Crystal  Space group  System  Functional  Remark  Result
wurtzite beryllia  P63mc, no. 186  H at an interstitial site, charge -1, no free-carrier scattering, 1e20 defects/cm³, averaged over directions  r2SCAN + T-matrix and Boltzmann transport  this method missed its lab check on dopants that give free carriers; the defect's scattering is probably a little low  lattice thermal conductivity at 300 K (with only the defect's force-constant change, as if it had no mass) 192 W/(m K)
3C-silicon carbide  -  substitutional Se on the C site, charge +2, no free-carrier scattering  r2SCAN + T-matrix and Boltzmann transport  this method missed its lab check on dopants that give free carriers; the defect's scattering is probably a little low; may not be converged in the phonon mesh  lattice thermal conductivity at 300 K (1e17 defects/cm³) 502 W/(m K); lattice thermal conductivity at 300 K (1e18 defects/cm³) 481 W/(m K); lattice thermal conductivity at 300 K (1e19 defects/cm³) 389 W/(m K); lattice thermal conductivity at 300 K (1e20 defects/cm³) 216 W/(m K)